Simulation summary

According to r²SCAN+U, CrF<sub>3</sub> (chromium(III) fluoride) in R-3c, #167 has an atomic volume of 11.6 Å^3/atom.